Computed values

compound & space group & case & method & remark & result \\
\hline
tetragonal In$_{2}$AlN$_{2}$Sb & I$\bar{4}$m2 & - & LDA & - & electronic density of states near the Fermi level (within about 0.2 eV) 0.310 states/eV per atom \\
calcite (CaCO$_{3}$) & - & at 5 GPa & r2SCAN & doubtful & effective mass of electrons 2.02 m₀ \\